Simulation summary

orthorhombic bismuth vanadium tetraoxide (Ama2) | an optimally tuned hybrid (PBE-based) | tuned share of exact exchange at short range: 19.3 % | spread of the Wannier function that it's tuned on: 1.07 Å²